gas-phase ligand-exchange reaction SiBr₄ + AlH₃ → SiHBr₃ + AlH₂Br by ωB97X-D3(BJ) → ΔSTS (298 K, 1 bar, singlet, step 1 of 2, vs. separated reactants) -141.1 J/(mol K), change in zero-point energy from the free reactants to the transition state of step 1 of 2 on the singlet surface 8.6 kJ mol⁻¹
homogeneous gas reaction in which RhCl(PF₃)₂ oxidatively adds H₂ to afford RhH₂Cl(PF₃)₂ by ωB97X-D3(BJ) → ΔSTS (298 K, 1 bar, singlet, step 2 of 2, vs. separated reactants) -120.1 J/(mol K), change in zero-point energy from the free reactants to the transition state of step 2 of 2 on the singlet surface 9.8 kJ mol⁻¹
homogeneous gas reaction in which IrCl₃ oxidatively adds H₂ to afford IrH₂Cl₃ by ωB97X-D3(BJ) → transition-state entropy at 298 K and 1 bar (relative to the separated reactants, triplet path, step 2 of 2) -107.5 J/(mol K), zero-point contribution to the transition-state enthalpy (relative to the separated reactants, triplet path, step 2 of 2) 11.3 kJ/mol
oxygen atom transfer between PtCl₂(CO) and N₂O to give PtOCl₂(CO) and N₂ in the gas phase by ωB97X-D3(BJ) → transition-state entropy at 298 K and 1 bar (relative to the separated reactants, triplet path, step 1 of 2) -123.4 J/(mol K), zero-point contribution to the transition-state enthalpy (relative to the separated reactants, triplet path, step 1 of 2) -7.7 kJ/mol
the gas-phase silylation Pt(CH3)2(CO)2 + SiH4 → Pt(SiH3)(CH3)(CO)2 + CH4 by ωB97X-D3(BJ) → ΔSTS (298 K, 1 bar, singlet, step 1 of 2, vs. separated reactants) -146.4 J/(mol K), change in zero-point energy from the free reactants to the transition state of step 1 of 2 on the singlet surface 5.1 kJ mol⁻¹
the gas-phase ligand exchange TiI4 + Al(CH3)3 → Ti(CH3)I3 + Al(CH3)2I by ωB97X-D3(BJ) → ΔSTS (298 K, 1 bar, singlet, step 1 of 2, vs. separated reactants) -172.7 J/(mol K), change in zero-point energy from the free reactants to the transition state of step 1 of 2 on the singlet surface 4.8 kJ mol⁻¹
gas-phase silylation Ir(C2H4)2Cp + SiH4 → Ir(C2H4)2(SiH3) + CpH by ωB97X-D3(BJ) → ΔSTS (298 K, 1 bar, singlet, step 1 of 2, vs. separated reactants) -153.1 J/(mol K), change in zero-point energy from the free reactants to the transition state of step 1 of 2 on the singlet surface 4.9 kJ mol⁻¹
the gas-phase oxidative addition Ru(dmbd)(CO)2 + CH4 → RuH(dmbd)(CH3)(CO)2, dmbd: 2,3-dimethylbutadiene by ωB97X-D3(BJ) → ΔSTS (298 K, 1 bar, singlet, step 1 of 2, vs. separated reactants) -100.0 J/(mol K), change in zero-point energy from the free reactants to the transition state of step 1 of 2 on the singlet surface -1.6 kJ mol⁻¹
gas-phase reaction Al(CH3)3 + Si(OH)3(Si(OH)3) → Al(Si(OH)3)(CH3)2 + Si(OH)3(CH3), second reactant: a molecular model of an oxygen vacancy, which is an Si-Si bond; surface modeled: silica by ωB97X-D3(BJ) (remark: another of the model's groups binds in the highest saddle, which may lie too low) → ΔSTS (298 K, 1 bar, singlet, step 1 of 2, vs. separated reactants) -235.3 J/(mol K), change in zero-point energy from the free reactants to the transition state of step 1 of 2 on the singlet surface 15.3 kJ mol⁻¹